Formula, Symmetry, System, Functional, Electronic density of states near the Fermi level (within about 0.2 eV) [states/eV per atom], G_Hill [GPa], Hill Young's modulus EH [GPa], Hill-averaged Poisson ratio, Isotropic aggregate VP [km s⁻¹], Transverse acoustic velocity vT in polycrystalline form [km s⁻¹]
Ca3Hg2As4, C2/m, on the lattice of Ca3Zn2As4, DFT (PBEsol), 0.154, 34.53, 88.56, 0.282, 4.018, 2.213